{"formula": "rock-salt zinc monoxide", "sg": "Fm3̄m", "case": "uniaxial strain ∥ [111]: -0.5%", "expt.": "unstrained ZnO (P63mc): band gap 3.2 eV (bulk)", "xc": "HSE06", "computed lowest direct band-gap energy E_dir [eV]": 3.901, "strain-induced change in total energy [meV/atom]": 0.167, "uniaxial normal stress (compression negative) [GPa]": -1.268}